DFT results

1. HfAgZn, (100) film, about 8 Å thick (on the ordered crystal's own axes): vdW-DF work function 3.40 eV
2. HgGa₄As₄S (R3m, no. 160): HSE06 formation energy -0.44 eV per atom